Calculated properties

DFT (PBEsol) predicts that cubic InIr$_{6}$HfB (F-43m) has a net magnetization of 0.00 μB per atom.

r2SCAN meta-GGA gives tetragonal Sn$_{2}$CuCoHf$_{2}$ (P-4m2) an E$_{form}$ of -0.44 eV/atom.

self-consistent phonons (a learned potential corrected by r²SCAN+U, on DFT's structure as the potential relaxed it when warm) predicts that tetragonal FeBiO$_{4}$ (I4$_{1}$md) has a lowest temperature of dynamical stability (SCPH, r2SCAN+U-corrected MLIP) of 0.0 K, an anharmonicity score at 300 K, neglecting zero-point vibrations, from SCPH using a potential corrected to the r2SCAN+U level of 0.21, a static frequency of the softest cell-doubling phonon at 300 K (SCPH, r2SCAN+U-corrected potential) of 60 cm⁻¹, a static ω(Γ) of the lowest optical branch (SCPH, 300 K, r2SCAN+U-corrected MLIP) of 90 cm⁻¹, a static ω(Γ) of the lowest optical branch, if polar (SCPH, T = 300 K, ML potential corrected to r2SCAN+U) of 90 cm⁻¹ and a static ω$_{min}$ in the supercell (SCPH, 300 K, r2SCAN+U-corrected MLIP) of 49 cm⁻¹.

r2SCAN meta-GGA gives orthorhombic Pt$_{2}$Ta (Cmcm) an α²F-weighted log-average phonon energy from r2SCAN of 9.6 meV, a clean-limit London penetration depth (r2SCAN) of 54 nm, a clean-limit coherence length (r2SCAN) of 2550 nm and an electron–phonon coupling constant times mean square phonon energy of 58 meV².

r2SCAN meta-GGA gives a (101) slab of monoclinic GaPtS (P2$_{1}$/c) a work function Φ of 5.46 eV.

Boltzmann equation in the hybrid HSE06 predicts that Zn4H2SCl4 (I41/amd) has an off-diagonal share of the lattice thermal conductivity at 300 K in an HSE06 BTE calculation of 19.67 %, a ratio of largest to smallest principal lattice thermal conductivity at 300 K from the phonon Boltzmann equation at the HSE06 level of 1.04, a lattice thermal conductivity along the least conductive direction at 300 K (BTE, HSE06) of 1.33 W/mK, an average fractional linewidth Γ/ω at T = 300 K from the HSE06 phonon BTE of 5.82 % and an orientation-averaged phonon thermal conductivity at 300 K calculated with the HSE06 hybrid functional of 1.36 W/mK.

r²SCAN with the gap of HSE06, with independent particles gives monoclinic NbSrBaLi$_{3}$N$_{4}$ (Cc) a n$_{max}$ at 450 nm of 2.55.

r2SCAN meta-GGA predicts that triclinic Al$_{4}$Na$_{2}$O$_{7}$ (P-1) has an ε$_{inf}$ of 2.78, a wavenumber of the softest optical phonon of 75 cm⁻¹, a maximum zone-center phonon frequency with LO-TO splitting of 1032 cm⁻¹ and a polar coupling factor 1/ε(∞) − 1/ε(0) of 0.284.